DFT results

InGaZnO4 in a low-density amorphous state at 5.53 g/cm³, Ga atom (bonded to 5 O at 1.81 to 2.28 Å), melt-quench model no. 7, without defects / HSE06 on r2SCAN geometries (remark: such values missed their lab check; a learned potential made the glass) / ⁷¹Ga quadrupole coupling constant (C_Q): -17.3 MHz